Computed values

Calculations on the point defect Zr(Hf) in cubic HfNF in F4̄3m (1 in 16) with HSE06@PBE yield a computed widest gap in the density of states around EF of 5.416 eV and a computed electronic gap between occupied and empty levels of 5.416 eV.
Calculations on the point defect O(N) (next to 3 In and 1 Sc) in trigonal ScInN₂ in P3m1 (1 in 18) with DFT-r2SCAN yield a computed widest gap in the density of states around EF of 1.617 eV and a computed electronic gap between occupied and empty levels of 0.000 eV.
With r²SCAN+rVV10, we obtain for the point defect V(O)⁰ (site 9 of 10) in monoclinic YScSiO₅ in C2 (32-atom cell) a computed widest gap in the density of states around EF of 2.970 eV and a computed electronic gap between occupied and empty levels of 2.970 eV.
With DFT-r2SCAN, we obtain for a neutral Se-on-Cd antisite (site 2 of 2) in a sheet of Cd2AsPSe6 (30-atom cell) a computed widest gap in the density of states around EF of 0.951 eV and a computed electronic gap between occupied and empty levels of 0.951 eV.